Calculated properties

* alpha-quartz silicon(IV) oxide (P3221), defect pair of a N atom occupying an O lattice site and a N atom occupying an O lattice site, charge +1, spin 1/2, about C1 symmetry, nucleus: N with 1 N at 1.38 Å and 2 Si at 1.81 to 1.87 Å, part of the defect and with the most spin: PBEsol on HSE06 geometries ¹⁴N isotropic hyperfine coupling constant 12.2 MHz, axial part b of the ¹⁴N hyperfine interaction (A∥ = a_iso + 2b) 22.7 MHz, CQ(¹⁴N) 3.82 MHz, spin-up minus spin-down electron count in the atom's Voronoi cell 0.432 electrons
* amorphous Ga-Zn oxide (Ga:Zn = 1:5), Zn atom (bonded to 4 O; 3.81 Å from the defect) at an O vacancy holding one H (charge +1; as H on metal; the missing O was bonded to 4 Zn; nearest metals Zn at 1.8 Å, Zn at 1.9 Å, Zn at 1.9 Å, Zn at 2.7 Å and Ga at 3.8 Å): HSE06 on r²SCAN geometries (remark: such values missed their lab check; a learned potential made the glass) ⁶⁷Zn NMR quadrupolar coupling parameter C_Q -34.9 MHz
* ZnInGaO4 (IGZO) (R3m), Al at an interstitial site: DD-RSH-CAM (remark: the guest may have taken a host atom's site; this charge state isn't settled) nearest-neighbour Al–O distance, charge state +3 1.75 Å
* gas-phase oxidative addition CoCp(CO) + HI → CoHCpI(CO): r²SCAN-D4//ωB97X-D3(BJ) (remark: the same calculation in ωB97M-V missed its lab check on activation energies) enthalpy of activation at 298 K (triplet pathway, from separated reactants) -36.6 kJ/mol
* fluorinated m-ZrO2(-111) with 18.0 F/nm², ligand transfer F* + HBr → Br* + HF, which hands Br to a top Zr atom (originally bonded to 5 F and 3 O), surface unit cell of 1.33 nm²: RPBE//r²SCAN+rVV10 (remark: r2SCAN+rVV10 missed its lab check on barriers; no saddle was found; the ligand ends on another atom; the starting site has a lower form; the surface is metastable, as it has a lower form) barrier height measured from the adsorbed state 0.48 eV
* NH3 on clean Si(111)-(2×2) with adatoms and rest atoms, molecularly adsorbed at 0.65 per nm²: rev-vdW-DF2//r²SCAN+rVV10 (remark: the same calculation in r2SCAN+rVV10 missed its lab check) Ead (negative values indicate attraction to the surface) -0.73 eV
* rhodium thermal ALD on Rh(111), precursor Rh(CH2CHCH2)(CO)2, second reactant O3, third reactant H2, doses: 10 Pa for 2 s then 100 Pa for 10 s then 100 Pa for 10 s, with 5 s purges: a mean-field microkinetic model on rev-vdW-DF2 (worse than guessing on published processes) (remark: this model missed its lab check; the model has no sink for the precursor's carbon, so any that stays limits growth; no sign that the precursor is stable; rests on which adsorbates are assumed to crowd each other; the precursor may go on decomposing, so the real window may end far lower; the film may be impure; the window has gaps) atomic layer deposition window, upper temperature (scanned 50–400 °C) 250 °C
* O-site F dopant in amorphous InGaZnO (In/Ga/Zn = 1/3/2), charge state +1, fluoride ion, bond lengths F–Ga 1.98 Å, F–In 2.24 and 2.29 Å: r2SCAN (remark: a learned potential made the glass) ω_max of the defect (harmonic, host fixed) 422 cm^-1, q_Bader of that F -0.79 e
* CH3N(CH2)CHCN(CH2)CH3 adsorbate on Ni-terminated δ-Ni2Si(100) (lattice axes b < a < c): rev-vdW-DF2 net QTAIM charge on the adsorbate -0.26 e, ΔWF on adsorption, 1.05 nm² per adsorbate -1.20 eV, wavenumber of the stiffest harmonic adsorbate mode 3055 cm^-1
* gaseous TaF2(NH2)⁻, anion of: amidodifluorotantalum: ωB97M-V//ωB97X-D3(BJ) spin multiplicity of the ground state 2
* amorphous InZnO_x (In/Zn = 1/1), O atom (bonded to 3 In and 1 Zn; 2.89 Å from the defect) at an O vacancy holding two H (charge 0; as two H on metals; the missing O was bonded to 4 In; nearest metals In at 2.1 Å, In at 2.1 Å, In at 2.3 Å, In at 2.5 Å and In at 3.5 Å): LAK on r²SCAN geometries (remark: such values missed their lab check; a learned potential made the glass; includes a lasting rearrangement of the glass) ¹⁷O NMR quadrupolar coupling parameter C_Q 1.31 MHz
* helium–tellurium neutral-atom pair in isolation, lowest state identified, atoms colliding head-on, vs. initial relative kinetic energy: scalar-relativistic CCSD(T) (remark: not checked against measurements) distance of closest approach at 1000 eV 0.2873 Å, distance of closest approach at 3000 eV 0.1642 Å
* gaseous MoMe(CO)3⁺, singlet, cation of: tricarbonyl(methyl)molybdenum: PBE0-D3(BJ)//ωB97X-D3(BJ) E(triplet) − E(singlet) 0.37 eV
* boron at the symmetric [-111] tilt boundary Σ7 (321) of bcc tungsten, interstitial occupancy, solute areal density of 5.32×10¹⁴ cm⁻²: r2SCAN (remark: the solute changed the boundary's structure) nearest-neighbour B–W spacing (minimum) 2.24 Å, closest B-B approach 2.74 Å, Bader charge of the B solute -0.91 e, segregation-induced normal expansion of the grain boundary, relative to the undecorated boundary 0.23 Å
* a bilayer of α-In2Se3 (fourfold side down) on α-In2Se3 (fourfold side up) in AcBbA BcCaB stacking, at +4% biaxial strain, sites lettered from the bottom, anions in capitals: HSE06 on r²SCAN+rVV10 geometries (remark: not checked against measurements) vacuum-aligned VBM (top-side vacuum, at fractional distance 0.41 from Γ to M) -7.099 eV, layer-projected weight of the valence band maximum (VBM) on layer 1 from the bottom 99 %, layer-projected weight of the valence band maximum (VBM) on layer 2 from the bottom 1 %, conduction band edge at Γ with respect to the vacuum level above the slab -6.021 eV, contribution of layer 1 from the bottom to the conduction band minimum 46 %, contribution of layer 2 from the bottom to the conduction band minimum 55 %
* O_i defect in amorphous In-Ga-Zn oxide, cation ratio In:Ga:Zn = 10:1:1, site forming a peroxide O–O dimer in charge state 0, first O bound to In (2.09, 2.24 Å), second to Zn (2.06 Å) and In (2.14 Å), Fermi energy at the conduction band edge, with respect to ½O2: DD-PBE0 (remark: a learned potential made the glass; not checked against measurements, and a related check on crystals missed; a single hole may be bound too weakly; one site in one model; a lower form of another sort isn't counted) ΔEf (charge -1) 0.26 eV